Simulation summary

VTi₂GaO₈ (Pc, no. 7) by r2SCAN+rVV10 => volume per atom 9.9 Å³/atom
Pd₃NiSr₄B₄N₄ (P4̄2m, no. 111) by r²SCAN => modulus of rigidity 58 GPa, Young's modulus E 148 GPa